Simulation summary

Q: What does rev-vdW-DF2//r²SCAN+rVV10 give for the reaction C7H5O2* + H* → PhCOOH at a full inhibitor layer of benzoic acid (bound by PhCOOH + OH* → C7H5O2* + H2O; 5.0 per nm²) on a-HfO₂ with an OH site density of 6.7 sites/nm² (1.19 nm² cell) (remark: r2SCAN+rVV10 missed its lab check on layers' densities and losses; one patch of a glass that a learned potential made)?
A: The energy barrier is 0.78 eV, the energy change of reaction, with the products still adsorbed is 0.56 eV, the ΔE_rxn to the separated products is 1.46 eV and the product desorption energy is 0.89 eV.